Simulation summary

* Co3PtCu3 in R3m, (11-20) surface, 6.4 Å film: AM05 (remark: doubtful: it includes the strain energy of another functional's geometry) surface energy σ 2.47 J m-2
* Hg2Zn3Se3Te2 in Cm, (010) surface plane, film thickness 8.5 Å: r2SCAN+D3(BJ)-ATM (remark: doubtful: it includes the strain energy of another functional's geometry) surface energy σ 0.34 J m-2
* CaLaPdAu in F-43m, (110) surface, 10.2 Å film: HSEsol+SOC (remark: doubtful: it includes the strain energy of another functional's geometry) surface energy σ 0.82 J m-2
* Pd5Au2Te in I4/mmm, (100) surface, 10.2 Å film: hybrid DFT (HSE06) (remark: doubtful: it includes the strain energy of another functional's geometry) surface energy σ 1.09 J m-2
* TiVO4 in P21/m, (010) surface plane, film thickness 3.7 Å: DFT (r2SCAN) surface energy σ 0.41 J m-2
* Cd4HgS3Se2 in R3m, (010) surface plane, film thickness 8.4 Å: Stillinger-Weber (force field) surface energy σ 0.80 J m-2
* Al5P2As2Sb in Cm, (010) surface, 8.0 Å film: DFT-PBEsol surface energy σ 0.78 J m-2
* CoCu2Al in C2/m, (010) surface, 8.1 Å film: PET-OMat-S (machine-learned potential) surface energy σ 1.92 J m-2
* NaFeH3 in P63/mmc, (11-20) surface plane, film thickness 5.0 Å: hybrid DFT (HSE06) (remark: doubtful: it includes the strain energy of another functional's geometry) surface energy σ 0.02 J m-2
* Y2ScAlO6 in P21/c, (010) surface plane, film thickness 11.1 Å: vdW-DF3-opt2 (remark: doubtful: it includes the strain energy of another functional's geometry) surface energy σ 1.58 J m-2
* Mo3RuCo2Si3 in P3m1, (11-20) surface plane, film thickness 5.9 Å: DFT (r2SCAN) surface energy σ 2.32 J m-2
* InSiO3 in P-31m, (11-20) surface plane, film thickness 9.5 Å: HISS (remark: doubtful: it includes the strain energy of another functional's geometry) surface energy σ 1.05 J m-2
* MgSc4AgZn2 in R-3m, (11-20) surface plane, film thickness 4.8 Å: DFT (r2SCAN) surface energy σ 1.30 J m-2
* Mg3La2Pd2 in C2/m, (100) surface plane, film thickness 4.8 Å: r2SCAN+SOC (remark: doubtful: it includes the strain energy of another functional's geometry) surface energy σ 0.99 J m-2
* Pb3S2Se in P21/m, (010) surface plane, film thickness 6.0 Å: WC (remark: doubtful: it includes the strain energy of another functional's geometry) surface energy σ 0.23 J m-2
* TaNbC in P3m1, (11-20) surface plane, film thickness 7.8 Å: DFT (r2SCAN) surface energy σ 3.42 J m-2